Simulation summary

Task: estimate the HSEsol result for RaMgPH (P3m1) (+0.5% biaxial strain in the (0001) plane).
Answer: calculated minimum direct band gap 3.012 eV, strain energy 0.357 meV/atom and mean in-plane stress σ∥ (positive = tensile) 0.580 GPa

Q: What does HSE06 give for monoclinic Sc2InGaN4 (P2/m)?
A: The calculated minimum direct band gap is 3.069 eV.